Computed values

Pt(001)/HfO2(111) (baddeleyite structure) / r2SCAN+rVV10 with HSE06 band edges / electron barrier: 2.59 eV; vs measured: Pt on HfO2: Schottky barrier for electrons = 3.3 eV (film, from band gap minus valence band offset, XPS)
NiSi2 on SiGe(001) / r2SCAN with HSE06 band edges / electron barrier: 0.791 eV / hole barrier: 0.244 eV
hexagonal YSF(10-10) covered by 3C-Ag(100) / r2SCAN+rVV10 with HSE06 band edges (remark: this method failed a lab check: a barrier's change between two metals on one substrate) / electron barrier: 0.556 eV / hole barrier: 2.98 eV
orthorhombic perovskite KNbO3(100) covered by hexagonal NbN(10-10), fit 2 / r2SCAN+rVV10 with HSE06 band edges (remark: this method failed a lab check: a barrier's change between two metals on one substrate) / electron barrier: -0.0417 eV / hole barrier: 3.33 eV